Computed values

Task: estimate the DFT (PBEsol) result for tetragonal ordered AgIn$_{0.5}$Ga$_{0.5}$S$_{2}$ in I$\bar{4}$2m.
Answer: theoretical lowest direct band-gap energy E$_{dir}$ 0.285 eV

Task: estimate the DFT (PBEsol) result for monoclinic MoAu$_{4}$ in C2/m (ε$_{biax}$ = +2% in the (010) plane, all other strains zero) (remark: doubtful).
Answer: strain energy per atom 14.26 meV atom⁻¹